Calculated properties

Q: What does SevenNet-l3i5 (machine-learned potential) give for the cerium nickel silicide CeNi$_4$Si (space group Cmmm, no. 65) (+1.5% biaxial strain in the (001) plane)?
A: The cell volume per atom is 14.0 Å^3/atom.

Task: estimate the PBE result for the yttrium iron boride Y$_4$Fe$_{13}$B$_4$ (space group Cmmm, no. 65).
Answer: maximum local spin moment 2.430 μ_B